First-principles data

Crystal; Symmetry; System; Theory; Remark; Result
initially clean Al(111) after adsorption of 1.2 Br atoms per nm²; -; lateral cell area of 0.83 nm²; r2SCAN+rVV10; from a provisional projection; "avg. ICOHP (Al–Al back bonds, intact), before modification, surface Al binding 1 added Br -1.97 eV; back-bond strength as mean ICOHP after modification, intact Al–Al bonds of surface Al bonded to 1 added Br -1.67 eV"
surface step CH2C(C)C(C)CH2O* + O* → CH2C(C)C(C)CHO* + OH* on the (0001) face of ruthenium; -; -; RPBE//rev-vdW-DF2; -; reaction barrier referenced to the separately adsorbed reactants 1.72 eV
α-cristobalite SiO2(101) surface with 4.9 single silanol groups per nm²; -; "band of the bend of CH bonded to two C and Hf (the 2nd highest in wavenumber of 6 such; one mode per cell) at the reacting site after the step O-Hf(C5H5)(NMe2)2* → O-HfH(C5H5)(NMe2)* + MeN=CH2 (earlier: HfCp(NMe2)3 binds at O-H and loses NMe2 as HNMe2), lateral cell size 1.6 nm²"; r2SCAN+rVV10; "not checked against measurements; the product may have lower forms"; per-cell infrared absorption intensity for light polarized normal to the surface 0.1 km/mol
non-crystalline HfO2 with 6.7 F atoms per square nanometre; -; reaction Hf* + 4 F* + 3 CH4(g) → Hf vacancy + HfF(CH3)3(g) + 3 HF(g) at a top Hf atom (originally bonded to 5 F and 1 O), lateral cell area of 1.19 nm²; ωB97M-V//r2SCAN+rVV10; "r2SCAN+rVV10 missed its lab check on which materials etch; one patch of a glass that a learned potential made; the surface is metastable, as it has a lower form"; total reaction energy per atom removed 11.51 eV
gaseous CoClBr2; -; name: dibromochlorocobalt; binary-encounter-Bethe (BEB) theory on Hartree-Fock orbitals with an ωB97M-V threshold; "not checked against measurements; Hartree-Fock's electronic state may differ from DFT's"; "Maxwellian electron-impact ionization rate coefficient at Te = 2 eV 2.3e-16 m³/s; Maxwellian electron-impact ionization rate coefficient at Te = 3 eV 2.3e-15 m³/s; Maxwellian electron-impact ionization rate coefficient at Te = 5 eV 1.7e-14 m³/s; Maxwellian electron-impact ionization rate coefficient at Te = 10 eV 9.1e-14 m³/s"
SiH3N(C(CH3)(NCH3))(CH3)* → Me-amd* + SiH3* on the Cu(111) surface; -; Me-amd: N,N'-dimethylacetamidinate; harmonic transition-state theory on RPBE//rev-vdW-DF2; "it probably has a faster way to split; the reactant is unbound in this method, so this means little"; "log10 of the rate constant of the forward reaction in s⁻¹ at 200 °C 7.4; log10 of the rate constant of the forward reaction in s⁻¹ at 300 °C 8.3; log10 of the rate constant of the forward reaction in s⁻¹ at 400 °C 9.0"
free pair of neutral titanium and cesium atoms; -; lowest state found, a positive value means Cs is the positive end of the dipole; scalar-relativistic r2SCAN; -; "dipole moment at R = 0.7 Å -3.51 D; dipole moment at R = 0.8 Å -1.27 D; dipole moment at R = 0.9 Å 0.55 D; dipole moment at R = 1 Å 1.54 D; dipole moment at R = 1.1 Å 1.33 D; dipole moment at R = 1.2 Å 0.47 D"
Al2RhLi; Fm-3m, No. 225; -; RPBE + Boltzmann transport; the same calculation in r2SCAN missed its lab check; "phonon-limited electron mean free path at 295 K, calculated as ρλ divided by the phonon-limited resistivity 9.28 nm; current-weighted electron MFP at 295 K 10.0 nm"